Computed values

Experimentally, unstrained ZnO (P63mc) has a band gap of 3.2 eV (bulk). ZnO (+2% [0001] uniaxial strain, lateral dimensions fixed) was studied in HSE06@PBE, where its calculated smallest direct gap equals 2.495 eV.
Measurements on unstrained PbSe (rocksalt, Fm-3m) find a smallest direct gap of 0.29 eV (300 K, direct). Within GW (G₀W₀@PBEsol), rock-salt PbSe (Fm-3m, cubic) (+2.4% [001] uniaxial strain) is found to have a calculated smallest direct gap of 0.643 eV.